Simulation summary

Q: What does GGA-PBE give for a (0 0 1)-oriented surface of lautite (CuAsS) (8.2 Å film)?
A: The surface formation energy is 0.90 J m-2.

Task: estimate the BLYP result for the (100) surface of VWN2 (space group Imm2) (9.8 Å film) (remark: doubtful: it includes the strain energy of another functional's geometry).
Answer: surface formation energy 1.97 J m-2

Task: estimate the r²SCAN result for Cr2Nb2CN(1 1 0) (space group P4mm, #99) (8.6 Å film) (remark: doubtful).
Answer: surface formation energy 2.05 J m-2

Experimentally, Co (Fm-3m) has a mean surface energy of 1.95 J/m² (solid at melting point).
Task: estimate the PET-OMat-S (machine-learned potential) result for fcc cobalt metal(1 1 1) (14.2 Å film).
Answer: surface formation energy 2.06 J m-2

Task: estimate the PET-MAD-S 1.6 (machine-learned potential) result for the (100) surface of YB4 (space group P4/mbm) (10.6 Å film).
Answer: surface formation energy 2.51 J m-2

Measurements on Cu (Fm-3m) find a mean surface energy of 1.73 J/m² (at high temperature, zero creep).
Q: What does RPBE give for the (111) surface of Cu (space group Fm-3m) (12.6 Å film) (remark: doubtful: it includes the strain energy of another functional's geometry)?
A: The surface formation energy is 1.06 J m-2.

Task: estimate the SevenNet-0 (machine-learned potential) result for dinickel boride(1 0 1) (space group I4/mcm, #140) (8.1 Å film).
Answer: surface formation energy 1.96 J m-2

Q: What does GGA-PBE give for NbTiB2(1 0 0) (space group Pmn21, #31) (7.7 Å film)?
A: The surface formation energy is 3.25 J m-2.

Task: estimate the WC result for the (001) surface of Sc2AlN3 (space group Immm) (18.3 Å film) (remark: doubtful: it includes the strain energy of another functional's geometry).
Answer: surface formation energy 2.84 J m-2

Q: What does PET-MAD-S 1.6 (machine-learned potential) give for Pt2SSe2Te(0 1 0) (space group Cm, #8) (5.7 Å film)?
A: The surface formation energy is 0.93 J m-2.

Task: estimate the SevenNet-l3i5 (machine-learned potential) result for the (100) surface of Si3C2Ge (space group Imm2) (7.8 Å film).
Answer: surface formation energy 1.08 J m-2

Q: What does DFT-LDA give for Al2Ti(1 0 0) (space group Cmmm, #65) (9.8 Å film) (remark: doubtful: it includes the strain energy of another functional's geometry)?
A: The surface formation energy is 2.00 J m-2.

Task: estimate the MACE-MPA-0 (machine-learned potential) result for CdZnO2(1 1 0) (space group P4/mmm, #123) (4.6 Å film).
Answer: surface formation energy 0.41 J m-2

Task: estimate the GGA-PBE result for TiHfCSi(0 1 0) (space group Pmc21, #26) (9.6 Å film).
Answer: surface formation energy 1.90 J m-2

Task: estimate the EAM (force field) result for CuAuPtCo(1 1 0) (space group Pmm2, #25) (8.9 Å film).
Answer: surface formation energy 1.72 J m-2

Task: estimate the DFT-LDA result for a (0 1 0)-oriented surface of sinoite (disilicon dinitride oxide) (5.5 Å film).
Answer: surface formation energy 2.35 J m-2

Q: What does GGA-PBE give for magnesium monosulfide(10-10) (space group P63mc, #186) (10.5 Å film)?
A: The surface formation energy is 0.86 J m-2.

Task: estimate the GGA-PBEsol result for the (11-20) surface of CuGaTe2 (space group R-3m) (4.0 Å film).
Answer: surface formation energy 0.37 J m-2

Task: estimate the rigid-ion Morse (force field) result for α-quartz germanium(IV) oxide(0001) (space group P3121, #152) (5.6 Å film).
Answer: surface formation energy 2.29 J m-2

When the (110) surface of GaP (F-43m) is measured, the surface energy is 1.9 J/m² (zinc-blende, (110) face).
Q: What does GGA-PBEsol give for 3C-gallium monophosphide(1 1 0) (3.8 Å film)?
A: The surface formation energy is 0.70 J m-2.

Q: What does EAM (force field) give for Cu2NiCo3(1 0 0) (space group C2/m, #12) (8.3 Å film)?
A: The surface formation energy is 1.75 J m-2.

Task: estimate the PET-OMAD-S (machine-learned potential) result for Zn2PdPt(0 1 0) (space group Cmcm, #63) (8.1 Å film).
Answer: surface formation energy 1.55 J m-2

Q: What does r²SCAN give for VZrP(0 0 1) (space group Pnma, #62) (11.7 Å film) (remark: doubtful: it includes the strain energy of another functional's geometry)?
A: The surface formation energy is 2.38 J m-2.

Task: estimate the MACE-MPA-0 (machine-learned potential) result for magnesium metagermanate ilmenite(11-20) (7.4 Å film).
Answer: surface formation energy 1.26 J m-2